First-principles data

compound  space group  theory  remark  energy of mixing from ZrMo3Te8 and ZrW3Te8 in the Pm structure [meV/atom]
WMo2ZrTe8  Pm, no. 6  PET-OMat-S (machine-learned potential)  doubtful: it includes the strain energy of another functional's geometry  -1.263